Simulation summary

- zinc-blende Si$_{0.5}$Ge$_{0.5}$, at 4 GPa: revTPSS volume 21 Å3/atom
- HfSnSi2O8 [P2], -1% biaxial strain in the (010) plane: PET-OMAD-S (machine-learned potential) volume 11 Å3/atom